{"formula": "Ti2CoNi2Si4", "sg": "P3m1", "case": "(11-20) surface, 3.8 Å film", "xc": "BEEF-vdW", "WF [eV]": 4.46}
{"formula": "AuAgSb", "sg": "F-43m", "xc": "PET-MAD-S 1.6 (machine-learned potential)", "G_H [GPa]": 8.52, "polycrystalline Young's modulus (Hill) [GPa]": 24.69, "elastic constant C11 [GPa]": 85.72, "elastic constant C12 [GPa]": 79.36, "elastic constant C44 [GPa]": 16.06, "Poisson's ratio (Voigt–Reuss–Hill average)": 0.450}
{"formula": "barium zirconate", "sg": "#140", "case": "chromium dopant on a zirconium site, 1-in-8 replacement", "xc": "DFT-PBEsol", "substitutional energy [eV]": 5.26}
{"formula": "InGa3Al3N7", "sg": "#160", "case": "neutral gallium vacancy (site 1 of 3), simulation box of 42 atoms", "xc": "DD-PBE0", "theoretical largest gap near E_F [eV]": 0.998, "theoretical energy separation between the highest filled and lowest empty states [eV]": 0.642, "net magnetic moment of the simulation cell (spin only) [μ_B]": 3, "maximum atom-resolved spin moment [μ_B]": 0.615}
{"formula": "Ba2AgO4", "sg": "#139", "case": "(0 0 1) surface, t_film = 12.9 Å", "xc": "HSE12s", "remark": "doubtful: it includes the strain energy of another functional's geometry", "surface formation energy [J/m2]": 0.46}
{"formula": "Nb2Ru", "sg": "#164", "xc": "DFT (LDA)", "remark": "doubtful: it includes the strain energy of another functional's geometry", "ΔE_f [eV atom⁻¹]": -0.18}
{"formula": "Ti3VC2N2", "sg": "P4/mmm", "case": "Nb substituting for V, 1 in 4", "xc": "DFT-r2SCAN", "density of states within about 0.4 eV of the Fermi energy [states/eV per atom]": 0.405}
{"formula": "HfZr3V2N6", "sg": "#2", "case": "neutral zirconium vacancy (site 2 of 2), 24-atom supercell, referenced to the pure elements", "xc": "DFT-PBEsol", "remark": "doubtful: it relaxed to a cell whose proportions differ from the given one's by over 8%", "formation energy E_f [eV]": 3.58}
{"formula": "MnFeAs", "sg": "F-43m", "xc": "DFT (LDA)", "remark": "doubtful: it includes the strain energy of another functional's geometry", "ΔE_f [eV atom⁻¹]": -0.16}
{"formula": "Sr3Au2In7", "sg": "#12", "case": "tin dopant on an indium site (7-fold site), 1-in-21 replacement", "xc": "BEEF-vdW", "density of states within about 0.4 eV of the Fermi energy [states/eV per atom]": 0.420}
{"formula": "Cs2TaClBr5", "sg": "I4mm", "case": "S substituting for Cl, 1 in 4", "xc": "DFT-PBEsol", "substitutional energy [eV]": 0.32}
{"formula": "YAgHfS4", "sg": "Imma", "case": "neutral S-on-Hf antisite, 28-atom cell, from the pure elements", "xc": "SevenNet-l3i5 (machine-learned potential)", "formation energy E_f [eV]": 7.02}
{"formula": "HgC4N2H4Br2", "sg": "C2/m", "case": "neutral C-on-N antisite, 26-atom cell", "xc": "r²SCAN+rVV10", "theoretical largest gap near E_F [eV]": 1.444, "theoretical energy separation between the highest filled and lowest empty states [eV]": 0.580}
{"formula": "Sr3GaO", "sg": "#221", "xc": "HSE12", "theoretical E_gap [eV]": 0.00}
{"formula": "La3AlS6", "sg": "#146", "xc": "DFT-HSE06", "K_0 [GPa]": 63}
{"formula": "CsAgAu2Se2", "sg": "#12", "case": "neutral gold vacancy, 36-atom supercell, referenced to the pure elements", "xc": "r²SCAN+D3(BJ)", "remark": "doubtful: it includes the strain energy of another functional's geometry", "formation energy E_f [eV]": 1.20}